Calculations on Cu7Au2 [P-31m] with SevenNet-l3i5 (machine-learned potential) (remark: without LO-TO splitting) yield a highest-frequency Γ mode without LO–TO splitting of 239 cm^-1. Calculations on NiMo2Nb [R-3m] with PET-OMat-S (machine-learned potential) (remark: without LO-TO splitting) yield a highest-frequency Γ mode without LO–TO splitting of 235 cm^-1. Calculations on AuRhO2 [R-3m] with DFT (PBEsol) (remark: without LO-TO splitting) yield a highest-frequency Γ mode without LO–TO splitting of 639 cm^-1. Calculations on KBiSTe [R3m] with DFT (PBEsol) (remark: without LO-TO splitting) yield a highest-frequency Γ mode without LO–TO splitting of 205 cm^-1. With DFT (PBEsol), we obtain for Sn4Zr4TiHf [P4/m] (remark: without LO-TO splitting) a highest-frequency Γ mode without LO–TO splitting of 243 cm^-1. Calculations on MgCa3C4N8 [R-3m] with DFT (PBEsol) (remark: without LO-TO splitting) yield a highest-frequency Γ mode without LO–TO splitting of 2076 cm^-1. Calculations on C4H16Cl4FeN2 [P21/c] (at 1 GPa) with rVV10 (remark: without LO-TO splitting) yield a highest-frequency Γ mode without LO–TO splitting of 3236 cm^-1. Calculations on Rb2Ge2Se5 [P21/c] (on the lattice of K2Ge2Se5) with DFT (PBEsol) (remark: without LO-TO splitting) yield a highest-frequency Γ mode without LO–TO splitting of 322 cm^-1. Calculations on Y6CdIn5 [Cmmm] with MACE-MPA-0 (machine-learned potential) (remark: without LO-TO splitting) yield a highest-frequency Γ mode without LO–TO splitting of 153 cm^-1. Calculations on BiSnInAg3 [R3] with PET-OMAD-S (machine-learned potential) (remark: without LO-TO splitting) yield a highest-frequency Γ mode without LO–TO splitting of 206 cm^-1. With DFT (r2SCAN), we obtain for UNi4Al [F-43m] (+3% biaxial strain in the (001) plane, other dimensions held) (remark: without LO-TO splitting) a highest-frequency Γ mode without LO–TO splitting of 333 cm^-1. With PET-OMat-S (machine-learned potential), we obtain for Al2CoAu2MnTi2 [P-4m2] (remark: without LO-TO splitting) a highest-frequency Γ mode without LO–TO splitting of 330 cm^-1.